Computed values

1. NaAl2S3I in Cm, on the lattice of AgAl2S3I: r2SCAN meta-GGA static dielectric constant 6.1